{"compound": "bare Pt(111) slab", "system": "surface Pt atom (bonded to 9 Pt, and to C of the adsorbate; 0.1 Å above the adsorbate-free surface's top heavy atom; one of 3 alike) beside the adsorbed product of the step Pt(MeCp)Me3 → C9H15Pt* + H* (Pt(MeCp)Me3 dissociates at a C-H bond of the ring's methyl), surface coverage 0.94 nm⁻²", "method": "r2SCAN on r2SCAN+rVV10 geometries", "remark": "the program warned about the relaxation's electronic state; the product may have lower forms", "Bader charge of Pt (ground state) [e]": 0.01, "Bader charge of Pt (with the core hole, counting its charge) [e]": 0.06, "range of the initial-state Pt 4f7/2 shifts over the like atoms (highest less lowest) [eV]": 0.18}